Crystal; Space group; Functional; Band gap increase from HSE06 to G0W0 [eV]
Ba2OTe; P4/nmm; derived from G0W0 from HSE06; 0.84
Al2ScCON; R-3m; derived from G0W0 from HSE06; 0.55
Cs3MgH5; I4/mcm; derived from G0W0 from HSE06; 1.68